DFT results

Compound & Space group & Functional & Result \\
\hline
tetragonal Ga$_{2}$Rh$_{4}$ScY & P4/mmm & DFT (r2SCAN) & unscreened plasma energy of free electrons 2.78 eV; least unscreened plasma energy over polarisations 2.59 eV; lowest plasmon 14.36 eV; plasmonic quality −ε1/ε2 at 633 nm 0.31; sunlight absorbed by an opaque piece 45 %; daylight through a 10 nm film 37 % \\
CaLa2Pt4Ga3 & P-4m2 & DFT (r2SCAN) & unscreened plasma energy of free electrons 3.84 eV; least unscreened plasma energy over polarisations 2.92 eV; lowest plasmon 12.54 eV; plasmonic quality −ε1/ε2 at 633 nm 0.03; sunlight absorbed by an opaque piece 44 %; daylight through a 10 nm film 35 % \\
Zr4InAsN2 & P-6m2 & DFT (r2SCAN) & unscreened plasma energy of free electrons 3.09 eV; least unscreened plasma energy over polarisations 2.72 eV; lowest plasmon 15.19 eV; sunlight absorbed by an opaque piece 44 %; daylight through a 10 nm film 24 %; width of hyperbolic range 0.00 eV \\
Y3In & P63/mmc & DFT (r2SCAN) & unscreened plasma energy of free electrons 2.30 eV; least unscreened plasma energy over polarisations 2.24 eV; lowest plasmon 12.31 eV; plasmonic quality −ε1/ε2 at 633 nm 0.08; sunlight absorbed by an opaque piece 47 %; daylight through a 10 nm film 32 % \\
monoclinic Nb$_{2}$TaS$_{6}$ & C2/m & r²SCAN+rVV10 & unscreened plasma energy of free electrons 2.80 eV; least unscreened plasma energy over polarisations 0.96 eV; lowest plasmon 21.32 eV; plasmonic quality −ε1/ε2 at 633 nm 0.09; sunlight absorbed by an opaque piece 58 %; daylight through a 10 nm film 63 % \\
tetragonal Zn$_{2}$Ru$_{2}$SrB & P4/mmm & DFT (r2SCAN) & unscreened plasma energy of free electrons 3.17 eV; lowest plasmon 4.87 eV; width of clear window above plasmon 0.00 eV; sunlight absorbed by an opaque piece 50 %; daylight through a 10 nm film 38 %; width of hyperbolic range 0.00 eV \\
cubic Laves phase Al$_{2}$Lu & Fd$\bar{3}$m & DFT (r2SCAN) & unscreened plasma energy of free electrons 4.35 eV; lowest plasmon 15.38 eV; sunlight absorbed by an opaque piece 39 %; daylight through a 10 nm film 11 %; mean interband ε2 from 800 to 2500 nm 30 \\
CaRuIn4 & Cmcm & DFT (r2SCAN) & unscreened plasma energy of free electrons 4.13 eV; least unscreened plasma energy over polarisations 3.46 eV; lowest plasmon 12.00 eV; plasmonic quality −ε1/ε2 at 633 nm 0.39; sunlight absorbed by an opaque piece 34 %; daylight through a 10 nm film 25 % \\
Sc5NS4 & I4/mmm & DFT (r2SCAN) & unscreened plasma energy of free electrons 4.74 eV; least unscreened plasma energy over polarisations 2.81 eV; lowest plasmon 2.51 eV; width of clear window above plasmon 0.83 eV; plasmonic quality −ε1/ε2 at 633 nm 0.61; sunlight absorbed by an opaque piece 41 % \\
orthorhombic Zn$_{5}$Mn$_{3}$ & Cmmm & DFT (r2SCAN) & unscreened plasma energy of free electrons 4.23 eV; least unscreened plasma energy over polarisations 3.49 eV; lowest plasmon 13.81 eV; plasmonic quality −ε1/ε2 at 633 nm 0.26; sunlight absorbed by an opaque piece 39 %; daylight through a 10 nm film 21 % \\
orthorhombic Y$_{4}$AsTe$_{3}$ & Cmmm & r²SCAN+rVV10 & unscreened plasma energy of free electrons 3.38 eV; least unscreened plasma energy over polarisations 3.00 eV; lowest plasmon 16.30 eV; sunlight absorbed by an opaque piece 56 %; daylight through a 10 nm film 67 %; width of hyperbolic range 0.00 eV \\
hexagonal Au$_{3}$Ni$_{2}$La & P6/mmm & DFT (r2SCAN) & unscreened plasma energy of free electrons 3.30 eV; least unscreened plasma energy over polarisations 3.18 eV; lowest plasmon 9.66 eV; plasmonic quality −ε1/ε2 at 633 nm 0.51; sunlight absorbed by an opaque piece 35 %; daylight through a 10 nm film 27 % \\
Np3Se4 & I-43d & DFT (r2SCAN) & unscreened plasma energy of free electrons 1.08 eV; lowest plasmon 16.48 eV; sunlight absorbed by an opaque piece 70 %; daylight through a 10 nm film 57 %; mean interband ε2 from 800 to 2500 nm 7.9 \\
tetragonal Al$_{2}$CuPd$_{9}$ & P4/mmm & DFT (r2SCAN) & unscreened plasma energy of free electrons 4.49 eV; least unscreened plasma energy over polarisations 4.25 eV; plasmonic quality −ε1/ε2 at 633 nm 0.45; sunlight absorbed by an opaque piece 32 %; daylight through a 10 nm film 23 %; width of hyperbolic range 0.00 eV \\
tetragonal AlZn$_{6}$Ag & P4/mmm & DFT (r2SCAN) & unscreened plasma energy of free electrons 8.36 eV; least unscreened plasma energy over polarisations 8.01 eV; lowest plasmon 12.15 eV; plasmonic quality −ε1/ε2 at 633 nm 2.9; sunlight absorbed by an opaque piece 13 %; daylight through a 10 nm film 20 % \\
tetragonal SnGa$_{2}$Mg & P4/mmm & DFT (r2SCAN) & unscreened plasma energy of free electrons 9.77 eV; least unscreened plasma energy over polarisations 9.71 eV; lowest plasmon 13.42 eV; plasmonic quality −ε1/ε2 at 633 nm 1.9; sunlight absorbed by an opaque piece 12 %; daylight through a 10 nm film 13 % \\